| Compound | Functional | Phosphorus–hydrogen distance across the broken bond in the product [Å] | Mayer's bond order for the ruptured phosphorus-hydrogen bond in the reaction product | r(Ru–P) for the bond formed in the product [Å] | Mayer bond order (MBO) of the newly formed Ru–P bond in the product | r(Ru–H) for the bond formed in the product [Å] | Mayer bond order (MBO) of the newly formed Ru–H bond in the product |
|---|---|---|---|---|---|---|---|
| gas-phase oxidative-addition pathway from Ru(CO)3 + PH3 to RuH(PH2)(CO)3 | ωB97X-D3(BJ) | 3.12 | 0.03 | 2.31 | 1.02 | 1.55 | 0.88 |